Calculated properties

- copper mercury indium selenide (CuHg₂InSe₄) (Cm, No. 8), (010) surface plane, t_film = 10.5 Å: r²SCAN ionization potential 5.07 eV
- K₂NaSbO₄(100) surface (I-4, No. 82), t_film = 12.2 Å: GGA-PBEsol ionization potential 6.05 eV
- potassium sodium ruthenium oxide (KNaRu₂O₆) (C2/c, No. 15), (001) surface plane, t_film = 6.8 Å: GGA-PBEsol (remark: not the ground state) ionization potential 4.09 eV
- strontium osmium oxide (SrOsO₃) (C2/m, No. 12), (001) surface plane, t_film = 8.2 Å: r2SCAN+rVV10 ionization potential 4.22 eV
- lithium palladium bromide (Li₂PdBr₆) (P-31m, No. 162), isolated sheet, N = 4 layers: r2SCAN+D3(BJ) ionization potential 7.33 eV
- Ag2AlBSe4 (I-4), (100) surface, 11.5 Å film: HSE03 ionization potential 6.01 eV
- beta-arsenic(III) telluride (R-3m, No. 166), isolated sheet, N = 2 layers: HISS+SOC ionization potential 5.02 eV
- cesium sodium platinum arsenide (CsNaPtAs₂) (Cmcm, No. 63), (100) surface plane, t_film = 6.8 Å: HSE ionization potential 2.04 eV